First-principles data

Crystal	System	Theory	Remark	Ground-state Bader charge of C [e]	Q$_{Bader}$ of C (final state, incl. core-hole charge) [e]	Increase in the adsorbate's Bader electron population with the core hole (an overestimate of the charge transfer)	Range of initial-state C 1s core-level shifts among like atoms (max − min) [eV]
OH-terminated α-cristobalite SiO$_{2}$(101) bearing 4.9 single Si–OH groups per square nanometer	C atom (in C7H12NZr; bonded to 3 H and N; one of 2 alike) of the adsorbed product of the step O-Zr(C5H5)(NMe2)2* → O-ZrH(C5H5)(NMe2)* + MeN=CH2 (earlier: ZrCp(NMe2)3 binds at O-H and loses NMe2 as HNMe2), adsorbate coverage of 0.61 per nm²	r²SCAN on r²SCAN+rVV10 geometries	the product may have lower forms	0.36	-0.79	0.09	0.24